Computed values

[ωB97M-V//r2SCAN+rVV10] amorphous Al2O3 with 7.2 OH/nm², reaction O-H* + Hf(NMe2)4 → O-Hf(NMe2)3* + HNMe2 (Hf(NMe2)4 = tetrakis(dimethylamido)hafnium) at a full inhibitor layer of acetylacetone (enol) (bound by Hacac + OH* → C5H7O2* + H2O; 3.6 per nm²), surface cell area 1.11 nm² (remark: not checked against measurements; from a constrained structure, not a true saddle; one patch of a glass that a learned potential made; the slab has a lower form): transition-state energy relative to the separated reactants = 0.54 eV, activation energy from the adsorbed state = 1.39 eV
[HSE06-D3(BJ)//r2SCAN+rVV10] amorphous SiO2 with 4.1 OH/nm², reaction O-[C3H9Si]* + ZrCl4 → O-ZrCl3* + [C3H9Si]Cl at a full inhibitor layer of (dimethylamino)trimethylsilane (bound by SiMe3(NMe2) + H* → SiC3H9* + C2H7N; 2.8 per nm²), surface cell area 1.45 nm² (remark: not checked against measurements; one patch of a glass that a learned potential made; the slab has a lower form): transition-state energy relative to the separated reactants = 1.10 eV, activation energy from the adsorbed state = 1.80 eV, ΔE_rxn (separated reactants → adsorbed products) = -0.60 eV, reaction energy from the separated reactants to the separated products = -0.20 eV
[HSE06-D3(BJ)//r2SCAN+rVV10] amorphous Si3N4 with 4.3 NH2 and 4.3 NH per nm², reaction N-H* + HfI4 → N-HfI3* + HI at a full inhibitor layer of acetylacetone (enol) (bound by Hacac + NH2* → C5H7O2* + NH3; 3.4 per nm²), less one molecule per cell,, 1.16 nm² cell (remark: not checked against measurements; from a constrained structure, not a true saddle; its edge-sharing tetrahedra may be unusually reactive; one patch of a glass that a learned potential made; the slab has a lower form): transition-state energy relative to the separated reactants = 0.85 eV, activation energy from the adsorbed state = 2.63 eV, ΔE‡ shift of the TS level by the inhibitor (inhibited − uninhibited, best site on each) = 2.67 eV